When Nb4Ni2In5 (P2/m) is calculated with r²SCAN, the average Nb Bader charge is 0.76 e, the average Ni Bader charge is -0.82 e and the average In Bader charge is -0.28 e.

We ran HSE on Ag₄ZrS₄ (I4̄2m) and found that its calculated band gap is 2.25 eV.